Compound  Case  Theory  Remark  Strain energy relative to the stress-free cell [meV per formula unit]  Mean in-plane stress (positive if tensile) [GPa]
anatase modification of TiO<sub>2</sub>  orthorhombic Imma film, (100) orientation, biaxial strain of +1%  r2SCAN+rVV10  not checked against measurements  6.6  2.9